Calculated properties

[revPBE] In2Ga3P3As2 [Cm, No. 8], neutral phosphorus vacancy (V_P) (next to 1 Ga and 3 In), 30-atom cell, chemical potentials of the pure elements (remark: doubtful: it includes the strain energy of another functional's geometry): E_f = 2.30 eV
[PET-OMat-S (machine-learned potential)] TiSnSe4 [Imma, No. 74]: Voigt–Reuss–Hill shear modulus = 18.35 GPa, Young's modulus (Voigt–Reuss–Hill average) = 46.29 GPa, isotropic Poisson ratio (VRH) = 0.261, longitudinal wave speed c_L in a polycrystal = 3.305 km/s, isotropic aggregate V_S = 1.880 km/s, elastic Debye temperature θ_D = 210.8 K
[PET-OMAD-S (machine-learned potential)] HfTaS3Se [P3m1, No. 156], yttrium substitutional on hafnium (Y_Hf), site fraction 1/4 (remark: doubtful: it includes the strain energy of another functional's geometry): substitutional energy = 0.34 eV
[PW91] O3-NaTiO2, neutral sodium-on-titanium antisite (Na_Ti), 28-atom cell, chemical potentials of the pure elements (remark: doubtful: it includes the strain energy of another functional's geometry): E_f = 0.72 eV
[PBEsol] RhCo [P-6m2], (11-20) surface, 5.2 Å film: γ_surf = 2.76 J/m²
[r2SCAN] Zr3Ag [Pm-3m, No. 221], neutral zirconium vacancy (V_Zr) (site 2 of 2), 32-atom supercell: average outward movement of the atoms coordinating the defect site = -0.068 Å, largest host-atom relaxation distance = 0.135 Å
[PET-OMat-S (machine-learned potential)] HfMoFe2Sb2 [R3m, No. 160]: lowest optical phonon frequency at Γ (imaginary shown as negative) = 115.2 cm^-1
[PBE] Y3Se2S [Immm, No. 71]: density of states within about 0.4 eV of the Fermi energy = 0.430 states/eV per atom
[r2SCAN] ZrSnS4 [Imma, No. 74]: hole effective mass m_h* harmonically averaged over directions = 0.731 m₀
[PET-OMat-S (machine-learned potential)] 3C-silicon carbide [F-43m, No. 216], antimony substitutional on silicon (Sb_Si), site fraction 1/27: substitutional energy = 3.30 eV
[LDA] IrMoO5 [Pm, No. 6]: density of states within about 0.4 eV of the Fermi energy = 0.304 states/eV per atom
[LDA] BaPtSi, (001) film, with a thickness of about 10 Å, orientation given in the ordered crystal's own axes: workfunction = 3.27 eV